1. Cu3NaSe2 [P2/c, monoclinic]: hybrid DFT (HSE06) volume 20.9 Å³ per atom
2. LuNS2Zr [P4/nmm, tetragonal]: hybrid DFT (HSE06) magnetic moment 0.00 μB per atom
3. N2TaTh [Pnma, orthorhombic]: DFT (r2SCAN) formation energy -1.55 eV per atom
4. calcium hexafluorotitanate (CaTiF6) [Fm-3m, cubic]: DFT (r2SCAN) magnetic moment 0.00 μB per atom
5. Au4PrZn [R3m, rhombohedral]: DFT (r2SCAN) volume 19.4 Å³ per atom
6. Cs2Pd3Tl5 [R-3m, rhombohedral]: DFT (r2SCAN) magnetic moment 0.00 μB per atom
7. Cu2HfBr6 [R-3]: hybrid DFT (HSE06) calculated least direct gap 3.25 eV
8. Au2BiCs5 [Cm, monoclinic]: DFT (PBE) formation energy -0.30 eV per atom
9. AlGaLi2O4 [C2/m, monoclinic]: hybrid DFT (HSE06) calculated band gap 6.73 eV
10. CoFe3O6 [R3, rhombohedral]: DFT (PBE) magnetic moment 0.50 μB per atom
11. BrC2Th2 [C2/m, monoclinic]: DFT (PBE) density 8.95 g/cm³, energy above competing phases 0 meV/atom, cohesive energy 6.68 eV/atom, states at Fermi level 0.18 per eV per atom
12. C2CrNTi2 [P-3m1, trigonal]: DFT (r2SCAN) largest atomic moment 1.82 μB, magnetisation 0.00 T, lead of parallel spins over the best other order -154 meV per magnetic atom
13. AsBe3Ca3P3 [P6_3mc, hexagonal]: DFT (r2SCAN) formation energy -0.89 eV per atom
14. CdMgY2 [Fm-3m, cubic]: DFT (r2SCAN) formation energy -0.25 eV per atom
15. cubic niobium stannide: DFT (r2SCAN) bulk modulus 173 GPa; vs measured: bulk modulus 165 GPa (A15, 35 K, adiabatic)
16. Ni2O6Te [P312, trigonal]: r2SCAN+U formation energy -0.95 eV per atom